CrP2O7 in P21, (12-1) surface / DFT (r2SCAN) (remark: may be polar) / surface energy 0.83 J/m2
BiIn$_{2}$As in I$\bar{4}$2d, no. 122, (110) face / r2SCAN+rVV10 / surface energy 0.53 J/m2
Ag2PbCdTe3S in Cm, (11-2) surface / r2SCAN+rVV10 / surface energy 0.39 J/m2
Zn$_{2}$SrLi$_{2}$Si$_{2}$ in R$\bar{3}$m, no. 166, (0001) face / DFT (PBEsol) / surface energy 0.47 J/m2